Simulation summary

Within r²SCAN shifted to the HSE06 gap, Ce$_{4}$PuS$_{10}$ (No. 87) is found to have a refractive index in the long-wavelength limit of 3.23, an optical permittivity ε$_{opt}$ of 10.4, a real part of the complex refractive index at 589 nm of 4.95, a long-wavelength birefringence of 0.023, a birefringence at 589 nm of 0.095 and a photon energy at which the direct absorption coefficient reaches 1 μm⁻¹ of 1.74 eV. Within r²SCAN+rVV10 shifted to the HSE06 gap, AgTeO$_{2}$F (No. 11) is found to have a refractive index in the long-wavelength limit of 2.04, an optical permittivity ε$_{opt}$ of 4.15, a real part of the complex refractive index at 589 nm of 2.10, a long-wavelength birefringence of 0.149, a birefringence at 589 nm of 0.168 and a V-number of 21. Within r²SCAN+rVV10 shifted to the HSE06 gap, FrRb$_{3}$Na$_{2}$Bi$_{2}$ (No. 156) is found to have a refractive index in the long-wavelength limit of 2.89, an optical permittivity ε$_{opt}$ of 8.34, a real part of the complex refractive index at 589 nm of 2.96, a long-wavelength birefringence of 0.201, a birefringence at 589 nm of 0.188 and a photon energy at which the direct absorption coefficient reaches 1 μm⁻¹ of 0.58 eV. CsAmPS$_{4}$ (No. 11) was studied in r²SCAN+rVV10 shifted to the HSE06 gap, where its refractive index in the long-wavelength limit equals 2.30, its optical permittivity ε$_{opt}$ equals 5.30, its real part of the complex refractive index at 589 nm equals 2.60, its long-wavelength birefringence equals 0.153, its birefringence at 589 nm equals 0.356 and its photon energy at which the direct absorption coefficient reaches 1 μm⁻¹ equals 1.66 eV.